Calculations on Na (Im$\bar{3}$m, cubic) with r²SCAN yield a total magnetic moment per atom of 0.00 μ_B/atom.